DFT results

TASK gives V_As+H near the interface of Al$_{2}$O$_{3}$ and As-terminated GaAs(001) (0.7 Å into the GaAs from its upper (001) interface with Al$_{2}$O$_{3}$, arsenic-terminated (interface 1)) (remark: one site in one model; one charge is only metastable; its depth differs with its charge; the same calculation in HSE06 missed its lab check) a transition level above valence band of GaAs (+2/0) of -0.58 eV and a transition level above valence band of GaAs (+1/0) of -1.47 eV.